{"compound": "Co2Sr3Ba4O10", "space_group": "Immm", "method": "r2SCAN", "energy of formation [eV per atom]": -2.5}
{"compound": "IrSbP", "space_group": "P2_12_12", "method": "r2SCAN", "density [g/cm³]": 10.22, "energy above competing phases [meV/atom]": 62, "cohesive energy [eV/atom]": 4.93}
{"compound": "AlSrGeH", "space_group": "P-3m1", "method": "r2SCANh", "theoretical band gap [eV]": 0.9}
{"compound": "Al5Mn10Mo2Ti3", "space_group": "C2/m", "method": "r2SCAN", "net moment [μB per atom]": 1.2}